First-principles data

According to r2SCAN, a substitutional Ni impurity at the Cu site in BaCu2O2 (No. 141) (1 in 12) has a net spin moment of the cell of 1 μB and a largest spin moment on one atom of 0.888 μB.
At the DD-RSH-CAM level, a substitutional H impurity at the O site (site 1 of 9) in CaO3Si-walstromite (1 in 36) (remark: doubtful) shows a net spin moment of the cell of 0.500 μB and a largest spin moment on one atom of 0.040 μB.
According to PBEsol, a substitutional Si impurity at the Se site in zincblende BeSe (1 in 27) has a net spin moment of the cell of 2 μB and a largest spin moment on one atom of 0.457 μB.
At the PBEsol level, Ba12Sr3P2Te13 (Fmm2) (close pair) (remark: doubtful: the moment doesn't fit the electron count, so bands are partly filled on this k-mesh) shows a net spin moment of the cell of 1.035 μB and a largest spin moment on one atom of 0.625 μB.